Simulation summary

At the r²SCAN level, Na substituting for Ni in amorphous Ni50Zr50 (avg. over sites) (remark: this method missed its lab check; a learned potential made the glass; only 1 site gave a value; sites were chosen for an easy hop of the host's atom) shows an activation energy of the vacancy hop relative to Ni's own (barrier difference less binding) of -0.67 eV.